DFT results

Task: estimate the DFT-HSE06 result for a-In-Ga-Zn-O (In:Ga:Zn = 2:2:1) containing an H_i defect (averaged over 3 sites with the hydroxyl O coordinated by 1 In and 1 Zn) (remark: a learned potential made the glass; not checked against measurements).
Answer: minimum one-hop energy barrier, proton to another O atom, q = +1 0.56 eV

Q: What does DFT-HSE06 give for a-In-Zn-O (In:Zn = 1:1) containing an O_i defect (mean across sites) (remark: a learned potential made the glass; not checked against measurements; it may sooner change its charge at most sites; a lower hop is often missed; the sites that gave a value needn't be typical)?
A: The lowest single-hop barrier (charge -2, the spare oxide ion moves on) is 0.75 eV.

Task: estimate the DD-PBE0 result for a-In-Nb-O (In:Nb = 5:1) containing an H_i defect (mean across sites) (remark: a learned potential made the glass; not checked against measurements; in r2SCAN it would probably ionise first at some sites).
Answer: minimum one-step diffusion barrier for H hopping between metal neighbors in the -1 charge state 0.96 eV

Task: estimate the DFT-r2SCAN result for a-In-Zn-O (In:Zn = 1:3) containing an F_i defect (mean across sites) (remark: a learned potential made the glass; not checked against measurements; a lower hop is often missed; one hop doesn't show how mobile it is).
Answer: lowest single-hop migration barrier of F, charge -1 0.81 eV

Task: estimate the DD-PBE0 result for a-In-La-O (In:La = 5:1) containing an H_i defect (mean across sites) (remark: a learned potential made the glass; not checked against measurements).
Answer: minimum one-hop energy barrier, proton to another O atom, q = +1 0.65 eV and minimum one-step diffusion barrier for H hopping between metal neighbors in the -1 charge state 0.57 eV

Q: What does HISS give for substitutional Cl on the O site in amorphous Ga-Zn-O (Ga:Zn = 2:1) (mean across sites) (remark: a learned potential made the glass; not checked against measurements; a lower hop is often missed; one hop doesn't show how mobile it is)?
A: The lowest single-hop migration barrier of Cl, charge +1 is 1.97 eV.